DFT results

crystal & case & method & remark & result \\
\hline
α-cristobalite SiO2(101) with 4.9 single silanols per nm² & Xe atom (in FXe; bonded to F, and to O of the surface) of reacted XeF2 (split into FHOXe (with OH from the slab, with no bond to the surface) and F (on Si)), coverage 0.61 per nm² & r2SCAN on r2SCAN+rVV10 geometries & other products may be lower & atoms-in-molecules (AIM) charge on Xe in the ground state 1.09 e \\
low-k organosilicate glass (SiCOH) with a 1:3 CH3:Si ratio (Si$_{30}$C$_{10}$O$_{55}$H$_{30}$ supercell) & one Xe atom, TS geometry at one supercell's bottleneck, centred 1.43 Å from the nearest atom of the empty host, with a closest Xe–H contact of 2.93 Å & r2SCAN+rVV10 & the glass is a bond-switching model; the top is approximate, as no saddle converged & net charge on the Xe atom by Bader partitioning 0.03 e; max. atomic displ. (host atoms) 1.70 angstrom; deformation energy of the glass 0.29 eV \\
P-doped silica glass (PSG, atomic P/Si = 1/8, Si$_{32}$P$_{4}$O$_{74}$ supercell) & one Xe atom, energetically preferred site in one glass model, centered 2.72 Å from the nearest atom of the unperturbed network, closest approach Xe–O at 2.98 Å, guest at rest & r2SCAN+rVV10 & the glass is a bond-switching model & net charge on the Xe atom by Bader partitioning 0.05 e; max. atomic displ. (host atoms) 0.34 angstrom; deformation energy of the glass 0.22 eV \\
gaseous xenon difluoride (XeF2) & Xe atom (bonded to 2 F), molecule in isolation & r2SCAN on r2SCAN+rVV10 geometries & - & atoms-in-molecules (AIM) charge on Xe in the ground state 1.20 e; Bader charge on core-ionised Xe, counting the hole's positive charge 1.70 e \\
BPSG oxide with atomic ratios B/Si = 3/14 and P/Si = 2/14 (simulation cell Si$_{28}$B$_{6}$P$_{4}$O$_{75}$) & one Xe atom, at one cell's bottleneck, in a ring of 7 Si, 1 B and 8 O atoms, centred 1.62 Å from the nearest atom of the undisturbed glass, closest contact Xe to B 2.68 Å, at the transition state & r2SCAN+rVV10 & the glass is a bond-switching model & net charge on the Xe atom by Bader partitioning 0.08 e; max. atomic displ. (host atoms) 1.95 angstrom; deformation energy of the glass 1.75 eV; strain energy not recovered on removing the gas 0.14 eV \\
bare InP(110) & Xe atom (no bond to the surface) of reacted XeF2 (split into Xe (with no bond to the surface), F (on P) and F (on In)), coverage 0.68 per nm² & r2SCAN on r2SCAN+rVV10 geometries & other products may be lower & atoms-in-molecules (AIM) charge on Xe in the ground state 0.04 e; Bader charge on core-ionised Xe, counting the hole's positive charge 0.92 e; number of electrons gained by the adsorbate on core-hole formation from Bader analysis, which overestimates the charge transfer 0.14 \\
F-doped silicon oxide (SiOF) with 7 at.% F (amorphous Si$_{36}$F$_{8}$O$_{68}$ model) & one Xe atom, transition state at the bottleneck of one cell, ring of 11 Si and 11 O atoms, centered 1.55 Å from the nearest atom of the unperturbed glass, shortest contact Xe–F 2.80 Å & r2SCAN+rVV10 & the glass is a bond-switching model & net charge on the Xe atom by Bader partitioning 0.08 e; max. atomic displ. (host atoms) 1.26 angstrom; deformation energy of the glass 1.20 eV \\
amorphous hydrogenated silicon nitride (SiN:H) with 20 atomic percent hydrogen (simulation cell Si$_{44}$N$_{62}$H$_{26}$) & one Xe atom, energetically preferred site in one glass model, centered 0.73 Å from the nearest atom of the unperturbed network, closest approach Xe–H at 2.42 Å, guest at rest & r2SCAN+rVV10 & the glass is a bond-switching model; counted from a lower form of the glass & net charge on the Xe atom by Bader partitioning 0.04 e; max. atomic displ. (host atoms) 3.97 angstrom; deformation energy of the glass 0.32 eV \\
hydrogenated amorphous carbon (a-C:H, 36 at.% H, C$_{96}$H$_{54}$ cell) & one Xe atom, energetically preferred site in one glass model, centered 2.33 Å from the nearest atom of the unperturbed network, closest approach Xe–H at 2.45 Å, guest at rest & r2SCAN+rVV10 & the glass is a bond-switching model & net charge on the Xe atom by Bader partitioning 0.06 e; max. atomic displ. (host atoms) 0.39 angstrom; deformation energy of the glass 0.35 eV \\
OSG (SiCOH) with two methyl groups per three Si atoms (modeled as Si$_{27}$C$_{18}$O$_{45}$H$_{54}$) & one Xe atom, TS geometry at one supercell's bottleneck, centred 1.8 Å from the nearest atom of the empty host, with a closest Xe–H contact of 2.89 Å & r2SCAN+rVV10 & the glass is a bond-switching model; the top is approximate, as no saddle converged & net charge on the Xe atom by Bader partitioning 0.03 e; max. atomic displ. (host atoms) 1.94 angstrom; deformation energy of the glass 0.45 eV \\
amorphous SiO2 with one OH group to six Si (modelled as Si36O75H6) & one Xe atom, at one cell's lowest site, centred 3.43 Å from the nearest atom of the undisturbed glass, closest contact Xe to O 3.50 Å, at rest & r2SCAN+rVV10 & the glass is a bond-switching model & net charge on the Xe atom by Bader partitioning 0.04 e; max. atomic displ. (host atoms) 0.09 angstrom; deformation energy of the glass 0.01 eV \\
bare (100) face of TiN & Xe atom (bonded to Ti of the surface) of reacted XeF2 (split into Xe (on Ti) and 2 × F (on Ti)), adsorbed at an areal density of 0.86/nm² & r2SCAN on r2SCAN+rVV10 geometries & other products may be lower; the hole is probably overscreened in this small cell & Bader charge on core-ionised Xe, counting the hole's positive charge 0.83 e; number of electrons gained by the adsorbate on core-hole formation from Bader analysis, which overestimates the charge transfer 0.29 \\